{"formula": "α-cristobalite SiO2(101) with 4.9 single silanols per nm²", "case": "band of the bend of OH bonded to Hf and Si (one mode per cell) at the reacting site after the step B-O-H* + HfCl4 → B-O-HfCl3* + HCl (earlier: BCl3 binds at O-H and loses Cl as HCl, then H2O replaces the grafted group's Cl with OH, releasing HCl (twice)), 1.6 nm² cell", "xc": "PBEsol", "remark": "not checked against measurements; the product may have lower forms; rough, from few k-points", "integrated IR absorption intensity per cell, summed over both in-plane polarisations [km/mol]": 100}